DFT results

According to PBEsol, IrPtSi (iridium platinum silicide) (F$\bar{4}$3m) has a single-crystal elastic constant C44 of 66.87 GPa, a Poisson's ratio (Hill) of 0.333, a longitudinal sound velocity v$_{l}$ (polycrystalline) of 5.011 km s⁻¹, a v$_{t}$ (polycrystal) of 2.510 km s⁻¹ and a Debye temperature Θ$_{D}$ from the average sound velocity of 341.4 K.
At the HSE06 level, La$_{7}$Bi$_{2}$SbN$_{2}$ (I4/mmm) shows a N(E) within ~0.4 eV of E$_{F}$ of 0.593 states/eV per atom.
At the HSE06 level, the (010) surface plane of Pd$_{3}$Sb$_{2}$ (palladium antimonide) (Ibam) (10.9 Å thick film) shows a theoretical band gap of 0.00 eV.
At the HSE06 level, substitutional silicon on the cobalt site in gamma′-TaCo$_{3}$ (1 out of 24) shows a N(E) within ~0.4 eV of E$_{F}$ of 0.350 states/eV per atom.
At the r2SCAN level, Ca2Ag7AuP4 (Pm) shows an average nearest-neighbor distance around Ag (CN = 9) of 2.830 Å and an average nearest-neighbor distance around Au (CN = 9) of 2.860 Å.
According to HSE06, substitutional chromium on the copper site (site 1 of 2) in monoclinic Cu$_{2}$SiS$_{3}$ (25% Cr doping) has a lattice parameter a of 6.411 Å, a b lattice parameter of 11.43 Å, a unit-cell edge length c of 6.285 Å, an average distance from the dopant site to its 4 nearest neighbors of 2.454 Å and a relative change in volume per atom of 3.377 %.
At the Stillinger-Weber (force field) level, ordered CdS$_{0.5}$Te$_{0.5}$ (I$\bar{4}$2d) shows a G$_{H}$ of 26.89 GPa, a polycrystalline Young's modulus (Hill) of 68.29 GPa, a single-crystal elastic constant C11 of 79.56 GPa, a single-crystal elastic constant C12 of 36.87 GPa, a single-crystal elastic constant C13 of 34.01 GPa and a single-crystal elastic constant C33 of 76.50 GPa.
At the PBEsol level, a (110)-oriented film of Nb-Pd-Zn compound NbPdZn$_{2}$ (~8 Å thick, indexed on the ordered crystal's axes, outermost Nb replaced by Ti) shows an average nearest-neighbour interatomic distance of 2.618 Å, a thickness d from the bottommost to the topmost atom of 6.077 Å and a first-neighbor distance from a substitutional site to the film's host atoms of 2.692 Å.
At the HSEsol level, the Ag$_{2}$PO$_{4}$(001) surface (Fddd) (5.9 Å thick film) shows a N(E) within ~0.2 eV of E$_{F}$ of 0.315 states/eV per atom.
According to vdW-DF3-opt2, the (010) surface plane of ruthenium monoboride (RuB) (Immm) (12.3 Å thick film) has a N(E) within ~0.2 eV of E$_{F}$ of 0.502 states/eV per atom.
At the HSE06 level, ordered Hg$_{0.4}$Zn$_{0.6}$S$_{0.8}$Se$_{0.2}$ (Cm) shows an average volume per atom of 22.8 Å^3/atom.
At the r2SCAN level, a neutral Se-on-Na antisite in NaAlSe2 (C2/m) (48-atom cell) shows a net spin magnetisation per cell of 1 μB and a largest atomic spin magnetic moment of 0.391 μB.